Within r²SCAN ΔSCF, an O atom (of a hydroxyl; neighbours In at 2.13 Å (which has 5 O), In at 2.13 Å (6 O), In at 2.53 Å (3 O); H at 1.005 Å; 1.0 Å from the defect) at interstitial H (charge -1; as a hydroxyl; nearest metals In at 2.6 Å, In at 2.6 Å, Ga at 2.6 Å, In at 3.0 Å and In at 3.1 Å) in amorphous In-Ga-Zn oxide (In:Ga:Zn = 2:1:1) (remark: a learned potential made the glass; it may ionize in a larger cell; metals trap two of the electrons, and in HSE06 such forms are almost never as stable as charge +1; includes a lasting rearrangement of the glass; without the cell's charged background, about 0.2 eV higher per unit of positive charge) is found to have an O 1s core-level shift (CLS) from the mean O binding energy in the pristine film of 1.18 eV. The etch step (*N)2SiF2 + HF(g) → (*N)SiF3 + *NH (HF breaking the Si-N back bond; once the site has reacted with 1 HF; the site also has a dative bond to *NH) on a-Si3N4 surface at coverages of 4.3 nm⁻² for NH2 and 4.3 nm⁻² for NH (at the Si that starts bonded to F at 1.64, F at 1.68, N at 1.86, N at 1.96 and N at 1.97 Å, whose 1.86 Å bond breaks, 1.16 nm² cell) was studied in r²SCAN+rVV10 (remark: not checked against measurements; its edge-sharing tetrahedra may be unusually reactive; one patch of a glass that a learned potential made; one site of one small amorphous model; the surface is metastable, as it has a lower form), where its energy of reaction (infinitely separated reactants to product) equals -1.02 eV. Within DFT (PBEsol), Co [P63/mmc] (compression ∥ [10-10], all other σ_ij = 0) is found to have a volumetric strain (expansion positive) under 0.8% compressive strain of -0.3 %, a volumetric strain (expansion positive) under 2% compressive strain of -0.8 %, a volumetric strain (expansion positive) under 4% compressive strain of -1.5 %, a volumetric strain (expansion positive) under 6% compressive strain of -2.0 %, a volumetric strain (expansion positive) under 8% compressive strain of -2.0 % and a volumetric strain (expansion positive) under 8.4% compressive strain of -2.0 %. Within HSE06 hybrid DFT, Mn on Ga's site in wurtzite GaN [P63mc] (neutral, 4 unpaired electrons) (remark: from a small supercell, whose images affect the defect strongly) is found to have a distance between Mn and its 2 nearest N neighbours of 1.97 Å, a radial force constant k_r between Mn and each of its 2 nearest N neighbours of 5.5 eV/Å², a 3rd shortest Mn–N interatomic distance of 1.97 Å, a Mn–N bond-stretching force constant k (3rd closest N atom) of 4.8 eV/Å², a d(Mn–N) for the 4th nearest N atom of 1.99 Å and a spring constant along the line from manganese to the 4th closest nitrogen atom of 4.0 eV/Å². Within r²SCAN+rVV10, a free-standing (010) slab of polar orthorhombic (Pca21) HfO2 with 2 cation layers (polar axis along c, 2 H2O adsorbed on each surface per 26 Å² cell) (remark: not checked against measurements) is found to have a mean surface M–(μ_4-O) bond distance of 2.16 Å, an avg. Bader charge of surface O (CN = 4) of -1.33 e, a mean metal–ligand bond length of surface OH species attached to 1 metal centre of 1.99 Å, a mean net Bader charge of OH attached to 1 cation at the surface of -0.66 e, an average M–OH bond length for surface OH coordinated to 2 cations of 2.15 Å and a mean net Bader charge of OH bridging 2 cations at the surface of -0.67 e. Within HSE06 hybrid DFT, vacant O site near the boundary between non-crystalline Al2O3 and non-crystalline In3GaZn2O8 (distance to interface 2 = 3.2 Å, in a-Al2O3, Al coordination number 3) (remark: one site in one model; one charge is only metastable; a nearby site is lower; a lower state of another sort isn't counted; not converged with the cell's size; a lower structure may be missing; this method missed its lab check) is found to have a thermodynamic transition level ε(+2/0) relative to the valence band maximum of amorphous Al2O3 of 3.80 eV and a conduction band minimum of amorphous Al2O3 minus the (+2/0) charge transition level of 1.64 eV. Within RPBE, the Os adatom on Al-terminated CsCl-type OsAl(111) (ideal cut, lowest-energy termination) (remark: not checked against measurements; this ideal face wouldn't be stable in equilibrium; uses lower magnetic states in which it wasn't relaxed) is found to have an effective formation energy E_f,eff at T = 300 °C, referenced to the stoichiometric bulk of -0.26 eV. Within RPBE + harmonic transition-state theory on rescaled rev-vdW-DF2 geometries and vibrations, inward diffusion of H at the Ni/Si-terminated NiSi(111) surface (axes b < a < c, 1.3 H atoms/nm², from its most stable site up to 2.15 Å deep to that 2.15 to 4.3 Å deep, no tunneling) (remark: not checked against measurements) is found to have a log₁₀(k/s⁻¹) at 200 °C of 8.9, a log₁₀(k/s⁻¹) at 300 °C of 9.7 and a log₁₀(k/s⁻¹) at 400 °C of 10.2. Within rev-vdW-DF2, MoF6 on the 0.5 ML threefold-O (2×1) precovered W(110) surface (molecularly adsorbed at 0.88 per nm²) (remark: not checked against measurements; at best metastable, as a reacted form is lower in r2SCAN+rVV10) is found to have an adsorption energy E_ads (negative = exothermic) of -1.23 eV. Within ωB97M-V//ωB97X-D3(BJ), gaseous InMe3(NMe3) (name: trimethyl(trimethylamine)indium) (remark: the ion is at best metastable) is found to have an rms radius of the added electron's orbital after fragmentation of the anion of 2.3 Å. thermal ALD of IrSi on Si-terminated IrSi(011) (axes b < a < c) from IrCp(CO)2, then SiH4, then H2 (doses: 10 Pa for 2 s then 100 Pa for 10 s then 100 Pa for 10 s, with 5 s purges) was studied in a mean-field microkinetic model on r²SCAN+rVV10//rev-vdW-DF2 (worse than guessing on published processes) (remark: this model missed its lab check; growth from the precursor alone may be false; the precursor already loosens a ligand as it lands; the model has no sink for the precursor's carbon, so any that stays limits growth; no growth of IrSi, with solid SiC favoured; that may be false, as this functional puts deposition too far uphill), where its net growth per cycle (GPC) of Ir at 200 °C equals 0.00 atoms/nm², its net growth per cycle (GPC) of Si at 200 °C equals 0.00 atoms/nm², its net growth per cycle (GPC) of Ir at 300 °C equals 0.00 atoms/nm² and its net growth per cycle (GPC) of Si at 300 °C equals 0.00 atoms/nm². An ordered monolayer of the alkyne C14H26 (R-C≡CH → RCC* + ½ H2, R = dodecyl) on clean molybdenum (110) surface (4.77 molecules/nm², 1 per cell) was studied in r²SCAN+rVV10 on rev-vdW-DF2 geometries (remark: not checked against measurements), where its energy change per molecule on reaction of the gas with the uncoated surface (negative if energy is released) equals -4.57 eV and its surface work function prior to functionalisation equals 4.76 eV. Within r2SCAN meta-GGA, compositionally disordered face-centered cubic Cu0.833Ga0.167 is found to have a lattice constant a of 3.632 Å, an average Cu-Cu bond length of 2.563 Å, a mean d(Cu-Ga) of 2.568 Å and an average Ga-Ga bond length of 2.724 Å. Within r²SCAN+rVV10, NMe3 adsorbed on bare Si(100), with buckled dimers (p(2×2)) (molecularly adsorbed at 0.85 per nm²) is found to have a shortest interfacial N-Si bond, adsorbate N to substrate Si of 1.98 Å, a largest change in C–N bond distance upon adsorption of 0.039 Å and a largest change in C–H bond distance upon adsorption of -0.014 Å. Within B2GP-PLYP-D3(BJ)//ωB97X-D3(BJ), the electron-impact fragmentation of GeH2Cl gas into the cation GeHCl⁺ and the atomic anion H⁻ (remark: not checked against measurements) is found to have a thermodynamic energy threshold E_thr at 0 K of 10.67 eV. Within B2GP-PLYP-D3(BJ)//ωB97X-D3(BJ), the gas-phase reaction e + BF2I → BF2 + I⁺ + 2e (remark: not checked against measurements) is found to have a thermodynamic energy threshold E_thr at 0 K of 13.72 eV. Within r²SCAN+rVV10, SiCl2 adsorbed on a free monolayer of MoS2 (coverage 0.72 per nm², intact) (remark: not checked against measurements) is found to have an adsorption energy E_ads (negative = exothermic) of -0.51 eV. AlEt3 adsorbed on bare amorphous InGaZnO4 (coverage 0.86 per nm², reacted: split into AlC4H10 (on O) and C2H5 (on Ga), 1 Al-C bond opened) was studied in r²SCAN+rVV10 (remark: not checked against measurements; one small patch, and a learned potential made the glass; counts from the monomer, though the vapour can be largely dimers; other products may be lower), where its energy change on reactive adsorption of the gas-phase molecule (negative if exothermic) equals -4.35 eV. Within r²SCAN+rVV10, a free-standing (001) film of 4 cation layers cut from polar orthorhombic (Pca21) ZrO2 (polar axis c, with 2 × (O replaced by 2 F) on each face per 27 Å² cell, faces named by its polarization as cut) (remark: not checked against measurements; the film left that phase as it relaxed, and what it became depends on the search) is found to have a mean bond length of fluorine with 2 cation neighbours on the negatively polarised face of 2.12 Å, an average net Bader charge of F with 2 cation neighbors at the P− surface of -0.75 e, a mean bond length of oxygen with 3 cation neighbours on the negatively polarised face of 2.08 Å and an average net Bader charge of O with 3 cation neighbors at the P− surface of -1.29 e. an N vacancy in the near-interface region of Si3N4 on polar-face GaN (interface 2, GaN (000-1) (N face)/amorphous Si3N4, d = 5.3 Å into the Si3N4, site bonded to 3 Si atoms, Fermi level at the VBM of GaN, against N2 molecules) was studied in HSE06 hybrid DFT (remark: one site in one model; not checked against measurements), where its ΔH_f (q = 0) equals 2.95 eV and its ΔH_f (q = -1) equals 5.55 eV. Within r2SCAN meta-GGA, an O atom (bonded to 2 In and 2 Zn; 3.34 Å from the defect) at an O vacancy holding one H (charge -1; as H on metal; the missing O was bonded to 2 In and 2 Ga; nearest metals In at 1.5 Å, Zn at 1.7 Å, In at 2.3 Å, Ga at 2.8 Å and Ga at 3.7 Å) in amorphous In-Ga-Zn-O (In:Ga:Zn = 4:2:3) (remark: not checked against measurements; a learned potential made the glass; metals trap two of the electrons, and in HSE06 such forms are almost never as stable as charge +1; without the cell's charged background, about 0.2 eV higher per unit of positive charge; with the core hole its sign may differ) is found to have an initial-state contribution to the O 1s binding energy shift from the average over O atoms in the defect-free film of 0.40 eV and an O 1s binding energy shift without final-state effects, relative to the same atom in the absence of the defect of 0.36 eV. Within CCSD(T)//ωB97X-D3(BJ), the gas-phase dissociative electron attachment e⁻ + Hf(NH2)2(NMe2) → Hf(NH2)2 + NMe2⁻ (remark: not checked against measurements; the spin-orbit correction may lower a closed shell slightly too much) is found to have a thermodynamic energy threshold E_thr at 0 K of 3.22 eV. Within HSE06 on r²SCAN geometries, an O atom (bonded to 1 In and 3 Zn; 3.39 Å from the defect) at an O vacancy holding one H (charge -1; as H on metal; the missing O was bonded to 1 Ga and 2 Zn; nearest metals Zn at 1.6 Å, Zn at 1.7 Å, Zn at 2.1 Å, Zn at 2.2 Å and Zn at 3.3 Å) in amorphous In-Ga-Zn-O (In:Ga:Zn = 1:1:4) (remark: such values missed their lab check; a learned potential made the glass; it may ionize in a larger cell; metals trap two of the electrons, and in HSE06 such forms are almost never as stable as charge +1; includes a lasting rearrangement of the glass) is found to have a nuclear quadrupole coupling constant C_Q of ¹⁷O of -3.26 MHz. the gas-phase dissociative ionization e⁻ + GeH(vinyl) → Ge(vinyl) + H⁺ + 2 e⁻ was studied in r²SCAN-D4//ωB97X-D3(BJ) (remark: not checked against measurements), where its thermodynamic energy threshold E_thr at 0 K equals 16.45 eV. Within PBE0-D3(BJ)//ωB97X-D3(BJ), gaseous Ru(NMe2)⁻ (triplet, anion of: (dimethylamido)ruthenium) is found to have a ΔE_elec (quintet − triplet) of 0.12 eV. Within PBEsol on r²SCAN+rVV10 geometries, TiO2:Si (rutile, 3 Si_Ti in 8 f.u.) (one quasi-random cell, stress-free, space group P-1, the ideal rutile cell's axes a ≤ b) (remark: not checked against measurements; functionals give different space groups) is found to have an a-axis Born effective charge averaged over the O atoms of -2.49 e, an average Born dynamical charge of O along b of -2.47 e and an average Born effective charge of O along the c axis of -2.99 e. Within collision theory for hard spheres 5 Å across, the insertion reaction RhCl(PF3)2 + SiF2 → Rh(SiClF2)(PF3)2 in the gas phase (remark: not checked against measurements; no saddle was found, and the real rate may be far lower; may be far slower at low pressure) is found to have a log10 of an upper bound on the high-pressure-limit rate coefficient in cm³ molecule⁻¹ s⁻¹ at 100 °C of -9.5, a log10 of an upper bound on the high-pressure-limit rate coefficient in cm³ molecule⁻¹ s⁻¹ at 200 °C of -9.5, a log10 of an upper bound on the high-pressure-limit rate coefficient in cm³ molecule⁻¹ s⁻¹ at 300 °C of -9.4 and a log10 of an upper bound on the high-pressure-limit rate coefficient in cm³ molecule⁻¹ s⁻¹ at 400 °C of -9.4. Within r²SCAN ΔSCF on HSE06 geometries, an Al atom (bonded to 2 O at 1.79 to 1.94 Å and 2 N at 1.87 to 1.89 Å; 2.0 Å from the defect's centre; 0.8 Å into the Al0.25Ga0.75N from the interface at the Ga face (0001) of Al0.25Ga0.75N) at an N vacancy (charge +3; 1.5 Å into the Al0.25Ga0.75N from the interface at the Ga face (0001) of Al0.25Ga0.75N) in a stack of Al2O3 on Al0.25Ga0.75N(0001) (remark: atoms' shifts narrowly missed their lab check; one small model of the interface; the glass has partly ordered; includes a wider rearrangement of the stack; atoms move off their sites; the frozen core made Al's shifts 12% off in test molecules; not converged with the cell's size) is found to have an Al 2p BE shift vs. the same atom without the defect of 1.43 eV. Within LDA on r²SCAN+rVV10 geometries, a free-standing (100) film of 7 cation layers cut from body-centred tetragonal (P42/mnm) AlN (indexed on a 5.3 × 5.3 × 3.1 Å cell, bare) (remark: not checked against measurements) is found to have a surface energy γ (mean of both faces) of 1.8 J m-2, a ΔE vs. bulk WZ (P63mc) of 340.3 meV per cation, an energy of the crystal that it was cut from relative to the bulk wurtzite (P63mc) phase of 81.2 meV per cation and a magnitude of the vacuum-level step across the film of 0.00 eV. a free pair of neutral lithium and strontium atoms (lowest electronic state found, head-on collision, vs. center-of-mass energy) was studied in scalar-relativistic Hartree-Fock (remark: not checked against measurements), where its internuclear separation at closest approach for E = 1000 eV equals 0.3031 Å and its internuclear separation at closest approach for E = 3000 eV equals 0.1745 Å. compositionally disordered face-centered cubic Ag0.917Al0.083 was studied in r2SCAN meta-GGA, where its mean QTAIM (Bader) charge of Ag equals -0.09 e and its mean QTAIM (Bader) charge of Al equals 0.98 e. Within RPBE//rev-vdW-DF2, AlCl3F(a) → AlCl2F(a) + Cl(a) on the Al-terminated (100) face of RuAl (remark: this method puts whole depositions too far uphill) is found to have a surface reaction energy ΔE, each adsorbate in its own cell of -0.15 eV.